First-principles data

We ran r²SCAN+rVV10 on the etch step *InF + F2(g) → *InF-F + F (on 1 P) (F2 splitting its F-F bond; once the site has reacted with 1 F2) on pristine InP(110) surface (1.47 nm² cell) (remark: the saddle covers only a later part of the step) and found that its In-F separation at the saddle point (bond formed in the reaction) is 3.06 angstrom, its F···F separation in the transition state, a bond that is broken is 2.74 angstrom and its lower-bound estimate of the imaginary harmonic frequency at the transition state is 69 cm⁻¹.